DFT results

(001) NbHf4N4 surface (I4/m, tetragonal) / RPBE (remark: on (001), nearest to Hf, at a higher saddle than the lowest, with the bond at 1.16 Å) / RPBE energy of the N2 dissociation transition state relative to the gas-phase molecule and clean surface: 0.20 eV
(111) CrB-type MoB surface / RPBE (remark: on (111), next to B and Mo, at a higher saddle than the lowest, with the bond at 1.92 Å) / RPBE energy of the N2 dissociation transition state relative to the gas-phase molecule and clean surface: 1.23 eV
(001) GaFeMn4 surface (C2/m, monoclinic) / RPBE (remark: on the Mn side of (001), next to Fe and Mn, at a higher saddle than the lowest, with the bond at 1.79 Å) / RPBE energy of the N2 dissociation transition state relative to the gas-phase molecule and clean surface: 0.627 eV